- HfMoO4(TeO3) in No. 11: r2SCAN+D4 ρ_calc 4.93 g cm⁻³, signed distance to the hull of all other phases (positive above) 26 meV per atom
- Yb-Al-Sn compound Yb2Al3Sn3 in No. 47: r²SCAN ρ_calc 7.41 g cm⁻³, signed distance to the hull of all other phases (positive above) 49 meV per atom, cohesive energy 3.43 eV/atom, DOS at the Fermi level 0.53 per eV per atom
- CsAs2F7 in No. 12: r²SCAN ρ_calc 3.74 g cm⁻³, signed distance to the hull of all other phases (positive above) 20 meV per atom, cohesive energy 3.71 eV/atom
- C4H4N2Br2 in P-1: r2SCAN+D4 ρ_calc 2.47 g cm⁻³, signed distance to the hull of all other phases (positive above) 331 meV per atom